1. chalcopyrite AlAgSe2, bromine at the selenium position (Br_Se): HSE06 E(+/0) - E_VBM 2.27 eV, E_CBM - E(+/0) 0.03 eV
2. Ga2Cu2SeS3 in C2, hydrogen interstitial (H_i), growth conditions most conducive to defect formation: r²SCAN with HSE06 band edges (remark: further charges may be stable) defect formation energy of the +1 charge state for E_F at the valence band edge 1.01 eV, defect formation energy of the 0 charge state for E_F at the valence band edge 2.27 eV, defect formation energy of the -1 charge state for E_F at the valence band edge 3.34 eV
3. AlTi2C MAX phase in P63/mmc, (10-11) surface plane, terminated by half a plane of C, with Al beneath: r2SCAN outward relaxation of surface C atoms relative to the slab center -0.26 Å
4. BaTi2O5 in C2/m, (001) surface, ending in half a plane of Ba over O: r2SCAN directionally averaged tensile surface stress 0.7 N/m
5. Cr3Si-type V3As, neutral vanadium-site vacancy (v_V), in the vanadium-rich limit: r2SCAN defect formation energy 2.3 eV
6. ecandrewsite (TiZnO3), chlorine at the oxygen position (Cl_O): r²SCAN with HSE06 band edges (remark: further charges may be stable) E(+/0) - E_VBM 3.85 eV, E_CBM - E(+/0) 0.92 eV
7. Sc2GeTe4 in C2/m, neutral Ge vacancy, Ge-rich: r²SCAN+rVV10 defect formation energy 0.1 eV
8. W4PCl11 in P1: HSE06 computed E_g (monolayer) 1.36 eV
9. PdLi2O2 in Immm, electron self-trapping: r2SCAN stabilisation energy of the self-trapped state 0.45 eV, energy level below the conduction band minimum 1.32 eV, lattice distortion energy 0.87 eV, hopping barrier 0.26 eV
10. NbCrTe4 in P2/m: r²SCAN+rVV10 computed SOC-corrected band gap 0.00 eV
11. GaCdSbS in R3m, (01-18) surface plane, GaSb-terminated, with CdS beneath, from the bulk band edges: HSE06 E_vac − E_CBM 4.1 eV
12. ferroelectric KDP (KH2PO4), neutral hydrogen-site vacancy (V_H), in the hydrogen-rich limit: r2SCAN formation energy without structural relaxation 3.12 eV, change in total magnetic moment 1 Bohr magnetons
13. zinc-blende GaP, tellurium–sulfur complex (Te_P–S_P): HSE06 (remark: the host may rearrange around S_P–Te_P(0)) E(2+/0) - E_VBM 1.66 eV, E_CBM - E(2+/0) 0.58 eV
14. tetragonal SnO in P4/nmm, interstitial lanthanum diffusion, charge state +3: r2SCAN (remark: In r2SCAN a form with the displaced host atom further from the guest, or the host further rearranged, lies up to 0.3 eV below the lowest compact form) E_mig within the (0 0 1) plane 1.50 eV
15. SmI3O9 in P21/c, calcium at the samarium position (Ca_Sm): r²SCAN with HSE06 band edges E_ZPL (electron capture, initial charge 0) 3.87 eV, relaxation energy for electron capture in charge state 0 1.27 eV, avg. phonon energy (e⁻ capture at q = 0) 49 meV, lower bound on the Huang–Rhys factor S for electron capture in charge state 0 25.6, classical ΔE_b for nonradiative electron capture at charge 0 1.34 eV, PL band maximum ħω_max for radiative capture of a CBM electron in charge state 0 2.60 eV
16. InCa2LiGe2 in Pnma, (001) surface plane, LiCaGe-terminated, with In beneath: r2SCAN γ_surf 0.8 J m-2
17. SnCa6O8 in Fm-3m, (100) surface plane, O-terminated, with Ca4O2 beneath, from the bulk band edges: r2SCAN E_vac − E_CBM 1.0 eV
18. SmZn in Pm-3m, (100) surface, ending in Sm over Zn: r2SCAN work function φ 3.2 eV
19. NbCoO4 in C2/m, cobalt-site vacancy (V_Co): HSE06 E(+/0) - E_VBM 0.06 eV, E_CBM - E(+/0) 3.31 eV, E(0/2−) - E_VBM 1.34 eV, E_CBM - E(0/2−) 2.03 eV, E(2−/3−) - E_VBM 1.67 eV, E_CBM - E(2−/3−) 1.69 eV
20. chalcopyrite CdGeAs2 in I-42d, Ni on Ge's site, in the growth that favours it most: r²SCAN+rVV10 with HSE06 band edges formation energy (E_F = E_g/2) 1.62 eV
21. BeZnSn2As4 in I-4, C on As's site: r²SCAN with HSE06 band edges E(0/−) - E_VBM 0.03 eV, E_CBM - E(0/−) 1.12 eV
22. BiSbS3 in Pnma: r²SCAN+rVV10 computed direct band gap 1.44 eV, computed SOC-corrected band gap 1.04 eV
23. W2Ba3O9 in R-3c, nitrogen at the oxygen position (N_O), Wyck. 36f, x/a = -0.0, y/b = 0.16, z/c = 0.09: r²SCAN with HSE06 band edges (remark: further charges may be stable) E(3+/+) - E_VBM 1.59 eV, E_CBM - E(3+/+) 3.42 eV, E(+/−) - E_VBM 1.78 eV, E_CBM - E(+/−) 3.23 eV
24. CaF2 in Fm-3m, La on Ca's site next to Y on Ca's site: HSE06 total magnetic moment in charge state +2 0 Bohr magnetons, total magnetic moment in charge state +1 1 Bohr magnetons